| Formula | Space group | Theory | net magnetization [μB/atom] |
|---|---|---|---|
| Sc2GeC | P6_3/mmc | DFT (r2SCAN) | 0.0 |
| Cs8Zr4Ti6Si6O35Te | P1 | DFT (r2SCAN) | 0.0 |
| Ti3V2Ru2 | R-3m | DFT (r2SCAN) | 0.0 |
| BeTi16V7O40 | P1 | r²SCAN+U | 0.0 |